Simulation summary

Calculations on Ba3MnO4 [R-3c, rhombohedral] with GGA-PBEsol yield a net magnetic moment of 0.38 μB/atom.

Calculations on Cd4SSe2Te [P4/mmm, tetragonal] (under 4.5 GPa pressure) with LDA yield a density of states within about 0.2 eV of the Fermi level of 0.237 states/eV per atom.

With PET-OMat-S (machine-learned potential), we obtain for Y2HfZrRh12 [I4/mmm] a lowest optical phonon at the zone centre (negative if imaginary) of 89.79 cm⁻¹.

With SevenNet-0 (machine-learned potential), we obtain for Co12NbTaTi2 [P4/mmm, tetragonal] a formation energy of -0.25 eV/atom.

With vdW-DF-C09, we obtain for Bi2Cd2GeP2Sn [C2, monoclinic] a volume of 29.5 Å³/atom.

Calculations on CrInTe4 [P2/m] (-1.5% uniaxial strain along [010]) with GGA-PBEsol (remark: doubtful) yield an energy relative to the unstrained cell of 0.765 meV/atom.

With AM05, we obtain for AuCrPPt4 [P4/mmm, tetragonal] (remark: doubtful: it includes the strain energy of another functional's geometry) a formation energy of -0.25 eV/atom.

With GGA-PBEsol, we obtain for CsUO3Br [P21/m] (+1% uniaxial strain along [010]) a theoretical smallest direct gap of 1.814 eV.

Calculations on Al2SeTe [P-6m2, hexagonal] with HSE06+D3 yield a volume of 28.4 Å³/atom.

Calculations on CoPS [Pca21] with mBEEF yield an onset of strong absorption (10 per μm) of 2.203 eV, a reflectance at 589 nm of 45.29 %, a refractive index at 589 nm of 5.104, an extinction coefficient at 589 nm of 0.251, a refractive index at 193 nm of 1.996 and an extinction coefficient at 193 nm of 2.127.

With PET-MAD-S 1.6 (machine-learned potential), we obtain for CuIO2Sr2 [R-3m, rhombohedral] ((0001)-plane biaxial strain: -2.4%, cell clamped out of plane) an energy relative to the unstrained cell of 11.08 meV/atom and a mean in-plane stress, positive in tension of -3.258 GPa.

Calculations on CuFeNi5 [Imm2, orthorhombic] with GGA-PBEsol yield a volume of 10.6 Å³/atom.

Calculations on HfS2Se2Zr [P3m1, trigonal] with RPA@r2SCAN yield an energy relative to the Cm order of -0.573 meV/atom.

With rMS-RPBEl, we obtain for CoRhCl6 [R-3] a density of states within about 0.2 eV of the Fermi level of 0.758 states/eV per atom, a spin polarisation near the Fermi level of -36.62 % and a largest spin moment on one atom of 2.609 μB.

Calculations on IrPtTi6 [Pm-3, cubic] with LDA (remark: doubtful: it includes the strain energy of another functional's geometry) yield a formation energy of -0.64 eV/atom.

Calculations on GaIn3Se3Te [Pm, monoclinic] (Pm-ordered, unlike-pair fraction 39%) with rev-vdW-DF2 yield a volume of 30.3 Å³/atom.